Simulation summary

* orthorhombic TiNiAs [Pnma, #62]: PBE ρ 7.23 g/cm³, energy above the lowest-energy combination of other phases -100 meV per atom, atomisation energy per atom 5.11 eV/atom, D(E$_F$) 0.76 per eV per atom
* LuAl2B6 [Pmma]: PBE ρ 5.76 g/cm³, energy above the lowest-energy combination of other phases 22 meV per atom, atomisation energy per atom 5.71 eV/atom, D(E$_F$) 0.14 per eV per atom